We ran r2SCAN0 on MgTi2O2(PO4)2 (#14) and found that its heat of formation is -3.01 eV atom⁻¹. In the lab, MnO2 (P42/mnm) shows a formation enthalpy of -520 kJ/mol (pyrolusite, 298 K). When beta-MnO2 is calculated with r²SCAN, the heat of formation is -2.01 eV atom⁻¹. We ran r²SCAN on Cu2NiO2 (#15) and found that its heat of formation is -0.62 eV atom⁻¹. When Ta5Se2 (#139) is calculated with optB86b-vdW, the heat of formation is -0.40 eV atom⁻¹. We ran r²SCAN on Sc8Ni2Rh (#12) and found that its heat of formation is -0.39 eV atom⁻¹. When Dy4PdGa12 (#229) is calculated with r²SCAN, the heat of formation is -0.65 eV atom⁻¹. When rhombohedral PbNb2O6 (#160) is calculated with r²SCAN, the heat of formation is -2.60 eV atom⁻¹. We ran r²SCAN on hexagonal Laves phase ScFe2 (#194) and found that its heat of formation is -0.15 eV atom⁻¹.